First-principles data

With DFT (r2SCAN), we obtain for the recoil ejection of SiF from the surface of 4.9 nm⁻² single-silanol α-cristobalite SiO₂(101) modified by 0.6 nm⁻² HF (COM kick to SiF along the outward normal, 3 Si-O bonds to slab, group's Si at depth 3.13 Å from topmost atom, A_cell = 1.63 nm², T = 0 K) a mean Si–O anchoring bond length, pre-kick of 1.60 angstrom, a d(Si-F) within the group, prior to the kick of 1.60 angstrom, a total Bader charge of the group before recoil of 2.40 e, a net atomic charge from Bader analysis of the Si atom about to be kicked of 3.25 e and a pre-recoil average Bader net charge of the oxygen atoms bonded to it of -1.62 e.